Computed values

Calculations on the reaction SiH4(g) → SiH3* + H* (dissociative adsorption; SiH3 goes to the Sb atom and H to the Al atom) at two bonded surface atoms (bare Al and bare Sb) on clean (110) face of AlSb (1.61 nm² surface cell) with r²SCAN+rVV10 yield a length of the newly formed Si-Sb bond in the product of 2.56 Å and a length of the newly formed H-Al bond in the product of 1.59 Å.